Computed values

With r²SCAN, we obtain for Sn₄Pt₂CaBa (Amm2) an absolute value of the nuclear quadrupole coupling constant of calcium of 1.65 MHz and a frequency of the uppermost Ca NQR line of 0.330 MHz.